According to r²SCAN+rVV10, Pr4AsSe3 (space group I4/mmm) has a bulk modulus of 78 GPa.
According to r²SCAN+U, Ba1 Cd2 K1 O11 V3 (space group P2₁/c) has a free path beyond which half of the heat is carried at 300 K by the Boltzmann equation in r2SCAN+U of 6.6 nm and a share of the heat-carrying phonons' scattering that is by four-phonon collisions at 300 K by the Boltzmann equation in r2SCAN+U of 22.1 %.